DFT results

With r²SCAN, we obtain for Ag2ZnCl4 (Pnma) an E_form of -0.95 eV/atom.
Calculations on MgV2F12 (P-3) with r²SCAN+U+rVV10 yield an E_form of -3.01 eV/atom.
Calculations on Tl3AgI4 (Pmmn) with r²SCAN+rVV10 yield an E_form of -0.60 eV/atom.
With r²SCAN, we obtain for Nb4TlS2 (I4/mmm) an E_form of -0.62 eV/atom.